F diffusion along the coincidence interface of Ir(111) with Si-terminated 3C-SiC(111), 4:3 lattice match, 30° rotation, strains of 1.9% and 1.9% in SiC / RPBE (remark: the same calculation in r2SCAN missed its lab check; an idealized interface) / energy barrier for migration along [-101] of the pair formed by F on an Ir site and an Ir vacancy: 2.92 eV / energy barrier for migration along [1-21] of the pair formed by F on an Ir site and an Ir vacancy: 2.92 eV / interstitial F migration energy along [-101]: 0.74 eV / interstitial F migration energy along [1-21]: 0.74 eV